Task: estimate the r²SCAN result for Hf2Ti2C3As (P63/mmc).
Answer: formation energy -1.07 eV per atom

Task: estimate the r²SCAN+rVV10 result for Cd2ZnTeSe2 (P3m1).
Answer: shear modulus 17 GPa and Young's modulus 47 GPa

Q: What does r²SCAN give for Y3HfN4 (Cmmm)?
A: The formation energy is -1.97 eV per atom.

Q: What does r²SCAN give for TaO(AsO4) (Cmc21)?
A: The electronic permittivity by r2SCAN is 3.52.

Task: estimate the r²SCAN result for IrVO4 (Cmmm).
Answer: density 8.30 g/cm³, energy above competing phases 42 meV/atom, cohesive energy 5.62 eV/atom and states at Fermi level 0.49 per eV per atom

Task: estimate the r²SCAN result for a (100)-oriented Mg2Cu surface (Fddd).
Answer: surface energy 1.04 J/m²

Q: What does r²SCAN give for Sc5As3 (Pnma)?
A: The shear modulus is 50 GPa and the Young's modulus is 126 GPa.

Q: What does a learned potential, on a structure that the potential relaxed and DFT didn't give for Zr2BeGe3Se (P4/nmm)?
A: The volume by a learned potential, on a structure that it relaxed and DFT didn't is 16.92 Å³ per atom, the formation energy by a learned potential, on a structure that it relaxed and DFT didn't is -0.784 eV per atom and the energy above rivals by a learned potential, on a structure that it relaxed and DFT didn't is 46 meV per atom.

Task: estimate the PBEsol result for Hf2CuGe2PS (P4/nmm).
Answer: bulk modulus 144 GPa

Task: estimate the the study of doping limits (r²SCAN, against HSE06's band edges) result for NaSiSe2 (P2/c).
Answer: p-type doping limit above the valence-band top 1.14 eV, n-type doping limit below the conduction-band bottom 1.76 eV and lower doping limit 1.14 eV

Task: estimate the r²SCAN+rVV10 result for a (001)-oriented Na4CuSc2In3ZrS12 surface (C2/m).
Answer: ionization energy 6.16 eV

Q: What does r²SCAN+rVV10 give for Sn2O2I (I4/mmm)?
A: The bulk modulus is 59 GPa.